RuGe₂ (ruthenium germanide) in C2/m, -0.5% uniaxial strain along [100] by r2SCAN → electronic DOS in a window of about ±0.2 eV centered on the Fermi energy 0.195 states/eV per atom, E_strain 0.406 meV per atom, uniaxial stress σ (positive in tension) -1.486 GPa
BiSb3STe5 in Pm by r²SCAN+rVV10 → enthalpy of formation -0.19 eV/atom